First-principles data

Calculations on the band of the Si-O stretch of O bonded to Ge and Si (mixed with the Ge-O stretch of O bonded to Ge and Si; one mode per cell) at the reacting site after the step Ge-O-H* + HfCl4 → Ge-O-HfCl3* + HCl (earlier: GeCl4 binds at O-H and loses Cl as HCl, then H2O replaces the grafted group's Cl with OH, releasing HCl (three times)) on OH-terminated α-cristobalite SiO2(101) with 4.9 single Si-OH groups per nm² (computational cell 1.6 nm² in area) with DFT-PBEsol (remark: not checked against measurements; the product may have lower forms; rough, from few k-points) yield an IR band intensity per simulation cell (sum over both field directions parallel to the surface) of 82 km/mol.